LAK run on HfIr2NiSi4 in Pm (remark: doubtful: it includes the strain energy of another functional's geometry) finished: formation energy = -0.5 eV/atom